Simulation summary

When a Si antisite on the C site neighboring a Si antisite on the C site in 4H-carborundum (4H polytype, charge +1, spin 1/2, on the hexagonal site of C and the hexagonal site of C, about Cs symmetry, nucleus: Si with 4 C at 1.85 to 1.90 Å, 3.72 Å from the atom with the most spin, mean of 2 alike) is calculated with hybrid DFT (HSE06) (remark: the isotropic part lacks core polarization), the ²⁹Si HFC Axx (principal value of smallest magnitude) is -3.89 MHz, the middle principal silicon-29 HFC value by magnitude is -4.19 MHz and the largest-magnitude principal component of A(²⁹Si) is -7.07 MHz.
We ran hybrid DFT (HSE06) on Fe incorporated on the Hf sublattice in HfSiO₄ (hafnium(IV) silicate) (I4₁/amd) (charge -2, spin 2, about D2d symmetry, nucleus: Si with 4 O at 1.60 to 1.64 Å, 2.99 Å from the atom with the most spin, mean of 2 alike) (remark: the isotropic part lacks core polarization) and found that its ²⁹Si HFC Axx (principal value of smallest magnitude) is 0.77 MHz, its middle principal silicon-29 HFC value by magnitude is -0.81 MHz and its largest-magnitude principal component of A(²⁹Si) is 0.98 MHz.